DFT-PBEsol gives rhombohedral Ga5Al2P4As3 (R3m) a transverse sound velocity v_t of the polycrystalline aggregate of 3.339 km/s and a Θ_D (elastic) of 398.5 K.
DFT (LDA) gives Ge3C (P3m1) a transverse sound velocity v_t of the polycrystalline aggregate of 3.187 km/s and a Θ_D (elastic) of 416.3 K.
PET-OMAD-S (machine-learned potential) gives rhombohedral GaSb (gallium antimonide) (R-3m) a transverse sound velocity v_t of the polycrystalline aggregate of 2.056 km/s and a Θ_D (elastic) of 222.7 K. As measured, GaSb (F-43m) has a transverse speed of sound of 2.52 km/s and a Debye temperature of 265 K (bulk value).
HSEsol gives monoclinic CaNb2O6 (calcium niobium oxide) (C2/m) a transverse sound velocity v_t of the polycrystalline aggregate of 3.516 km/s and a Θ_D (elastic) of 490.9 K.
SevenNet-0 (machine-learned potential) predicts that orthorhombic Zr2VWCo2Si4 (C222) has a transverse sound velocity v_t of the polycrystalline aggregate of 2.000 km/s and a Θ_D (elastic) of 275.1 K.
DFT-PBEsol predicts that monoclinic BaPdTe2O6 (C2/c) has a transverse sound velocity v_t of the polycrystalline aggregate of 1.509 km/s and a Θ_D (elastic) of 193.6 K.
PET-MAD-S 1.6 (machine-learned potential) predicts that orthorhombic LiMg3La2Pd4 intermetallic (C222) has a transverse sound velocity v_t of the polycrystalline aggregate of 1.831 km/s and a Θ_D (elastic) of 222.8 K.
DFT-PBEsol gives monoclinic KRb2Sc3Te6 (potassium rubidium scandium telluride) (Cm) a transverse sound velocity v_t of the polycrystalline aggregate of 1.985 km/s and a Θ_D (elastic) of 205.8 K.
HSEsol predicts that monoclinic MgAlSiN3 (P2_1) has a transverse sound velocity v_t of the polycrystalline aggregate of 6.083 km/s and a Θ_D (elastic) of 922.0 K.
DFT-PBEsol gives Cs3RbBr8 (Cm) a transverse sound velocity v_t of the polycrystalline aggregate of 0.935 km/s and a Θ_D (elastic) of 89.17 K.
PET-OMat-S (machine-learned potential) predicts that monoclinic AlGe3C3N (Pm) has a transverse sound velocity v_t of the polycrystalline aggregate of 5.132 km/s and a Θ_D (elastic) of 736.6 K.
SevenNet-0 (machine-learned potential) gives monoclinic Ba2SrCa3Mg6 intermetallic (C2/m) a transverse sound velocity v_t of the polycrystalline aggregate of 1.862 km/s and a Θ_D (elastic) of 188.4 K.
PET-OMAD-S (machine-learned potential) predicts that triclinic Ag2GaBSe3S (P1) has a transverse sound velocity v_t of the polycrystalline aggregate of 1.937 km/s and a Θ_D (elastic) of 236.9 K.
PET-OMat-S (machine-learned potential) gives monoclinic TaVIr10 intermetallic (C2/m) a transverse sound velocity v_t of the polycrystalline aggregate of 3.078 km/s and a Θ_D (elastic) of 416.1 K.
DFT-PBEsol predicts that orthorhombic ordered PbGe1.5Si1.5 (Amm2) has a transverse sound velocity v_t of the polycrystalline aggregate of 2.425 km/s and a Θ_D (elastic) of 272.2 K.
SevenNet-l3i5 (machine-learned potential) predicts that rhombohedral Mn3Fe5 intermetallic (R32) (remark: doubtful: it relaxed to a cell whose proportions differ from the given one's by over 8%) has a transverse sound velocity v_t of the polycrystalline aggregate of 3.131 km/s and a Θ_D (elastic) of 461.4 K.
PET-MAD-S 1.6 (machine-learned potential) predicts that monoclinic ordered Cd0.25Hg0.75S0.25Se0.75 (Pm) has a transverse sound velocity v_t of the polycrystalline aggregate of 1.378 km/s and a Θ_D (elastic) of 151.2 K.
DFT-PBEsol predicts that orthorhombic BaAu2SnS4 (barium gold tin sulfide) (I222) has a transverse sound velocity v_t of the polycrystalline aggregate of 1.281 km/s and a Θ_D (elastic) of 146.0 K.
PET-OMat-S (machine-learned potential) gives Na3Li5Te4 (P-43m) a transverse sound velocity v_t of the polycrystalline aggregate of 1.800 km/s and a Θ_D (elastic) of 199.8 K.
MACE-MPA-0 (machine-learned potential) predicts that Ti2Rh2Co3Ni (Fmmm) has a transverse sound velocity v_t of the polycrystalline aggregate of 3.277 km/s and a Θ_D (elastic) of 466.3 K.
PET-OMat-S (machine-learned potential) gives monoclinic ordered Mg0.4Cd0.6Se0.2S0.8 (Cm) a transverse sound velocity v_t of the polycrystalline aggregate of 2.132 km/s and a Θ_D (elastic) of 242.0 K.
MACE-MPA-0 (machine-learned potential) predicts that triclinic ordered ZnAl0.75Ga0.25PO (P1) has a transverse sound velocity v_t of the polycrystalline aggregate of 2.984 km/s and a Θ_D (elastic) of 397.8 K.
DFT-PBEsol predicts that orthorhombic SrCdO2 (strontium cadmium oxide) (Pnma) has a transverse sound velocity v_t of the polycrystalline aggregate of 2.729 km/s and a Θ_D (elastic) of 369.3 K.
PET-OMAD-S (machine-learned potential) gives rhombohedral YGaO3 (yttrium gallium oxide) (R3c) a transverse sound velocity v_t of the polycrystalline aggregate of 3.202 km/s and a Θ_D (elastic) of 475.4 K.
DFT-PBEsol predicts that monoclinic ordered RaSr0.5Ca0.5Br4 (C2/m) has a transverse sound velocity v_t of the polycrystalline aggregate of 1.192 km/s and a Θ_D (elastic) of 122.8 K.
PET-OMAD-S (machine-learned potential) gives tetragonal Ni5PdSn2 intermetallic (I4/mmm) a transverse sound velocity v_t of the polycrystalline aggregate of 2.789 km/s and a Θ_D (elastic) of 394.6 K.
MACE-MPA-0+D3(BJ) (machine-learned potential) predicts that monoclinic BaSr2La3N3O3 (Cm) has a transverse sound velocity v_t of the polycrystalline aggregate of 2.897 km/s and a Θ_D (elastic) of 363.5 K.
DFT-PBEsol gives orthorhombic BeHg3S2Se2 (Fmm2) a transverse sound velocity v_t of the polycrystalline aggregate of 1.698 km/s and a Θ_D (elastic) of 198.4 K.
MACE-MPA-0 (machine-learned potential) gives monoclinic Li2CdSnTeSe3 (Cm) a transverse sound velocity v_t of the polycrystalline aggregate of 1.687 km/s and a Θ_D (elastic) of 183.4 K.
DFT-HSE06 predicts that monoclinic Ga2BAlN3P (Pm) has a transverse sound velocity v_t of the polycrystalline aggregate of 5.035 km/s and a Θ_D (elastic) of 738.7 K.
MACE-MPA-0 (machine-learned potential) predicts that orthorhombic Rh6GaSn intermetallic (Cmmm) has a transverse sound velocity v_t of the polycrystalline aggregate of 2.631 km/s and a Θ_D (elastic) of 359.1 K.
PET-OMat-S (machine-learned potential) gives monoclinic ordered K0.5Na1.5CuAs (Pm) a transverse sound velocity v_t of the polycrystalline aggregate of 2.008 km/s and a Θ_D (elastic) of 233.6 K.